Calculated properties

Crystal & System & Method & Remark & Result \\
\hline
amorphous SiO2 with one OH group to six Si (modelled as Si36O75H6) & one HF molecule & PBE0-D3(BJ) on r2SCAN+rVV10 geometries & not checked against measurements; the glass is a bond-switching model & ΔE$_{sol}$ (free gas → lowest-energy site, negative if exothermic, median over 5 cells) -0.61 eV \\
surface reaction Ti(CH$_2$)Cl$_3$(ad) → TiCl$_3$(ad) + CH$_2$(ad) on Si-terminated TiSi$_2$(021) (C49 phase, axis order a < c < b) & - & harmonic transition-state theory on optB88-vdW//rev-vdW-DF2 & the same calculation in rev-vdW-DF2 missed its lab check on barriers & base-10 logarithm of the forward reaction rate constant in s⁻¹ at 200 °C 8.3; base-10 logarithm of the forward reaction rate constant in s⁻¹ at 300 °C 9.1; base-10 logarithm of the forward reaction rate constant in s⁻¹ at 400 °C 9.6 \\
product-side complex along the gas-phase abstraction path from NbF$_5$ + SiCl$_3$ to NbF$_4$ + SiCl$_3$F & total electron spin 1/2 & ωB97M-V//ωB97X-D3(BJ) & not checked against measurements & enthalpy relative to the separated reactants at 298 K -165.4 kJ mol⁻¹ \\
cation–anion codoped Pca2₁ Hf$_{0.5}$Zr$_{0.5}$O$_2$ (Al on 12.5% of cation sites, F on 6.25% of anion sites) & stress-free, single Hf$_{14}$Zr$_{14}$Al$_4$O$_{60}$F$_4$ special quasirandom structure, collective polarization reversal through the nonpolar tetragonal intermediate & r2SCAN+rVV10 & a more distorted form of the stress-free polar phase is lower; the tetragonal structure is distorted & mean anion displacement between the two polarization states, relative to the cations 0.403 Å; anion effective charge Z$_{eff}$ averaged over its displacement -1.87 e \\
Me-amd adsorbed on Al/Ni-terminated NiAl(110) precovered with 12.8 Al per nm² & 0.94 nm² cell, Me-amd: N,N'-dimethylacetamidinate & rev-vdW-DF2 & - & minimum bond length from adsorbed-species nitrogen to surface aluminum 1.91 Å; minimum bond length from adsorbed-species carbon to surface aluminum 2.13 Å; largest C-N bond length inside the adsorbate 1.51 Å; d(C–C) in the adsorbate 1.51 Å \\
pristine W(110) & reaction Ru(EtCp)(dmpd) → C14H19Ru* + H* (by C-H scission; Ru(EtCp)(dmpd) = (2,4-dimethylpentadienyl)(ethylcyclopentadienyl)ruthenium), supercell area of 1.13 nm² & r2SCAN+rVV10 & not checked against measurements & reaction energy with the products still adsorbed, referenced to the separated reactants -6.63 eV \\
bare TiN(100) & reaction [C6H6N]* + SiH2I2 → I* + [C6H6N]SiH2I* at a full inhibitor layer of aniline (bound by aniline → C6H6N* + ½ H2; 4.5 per nm²), less one molecule per cell,, 1.78 nm² cell & rev-vdW-DF2//r2SCAN+rVV10 & not checked against measurements; a product has no bond to the surface, and might desorb; other bonds change too & reaction energy with the products still adsorbed, referenced to the separated reactants -0.33 eV \\
rutile-type TiO$_2$–ZrO$_2$ superlattice with (001) interfaces & Amm2 phase at zero stress, repeating sequence of 3 and 3 cation layers, undistorted rutile axes chosen with a ≤ b & DFT-LDA & not checked against measurements; undoped rutile TiO2 comes out much too soft & mean polar displacement Δ_Ti along a 0.064 Å; mean Ti polar displacement ⟨u$_b$⟩ 0.064 Å; average polar displacement of Ti along c 0.000 Å \\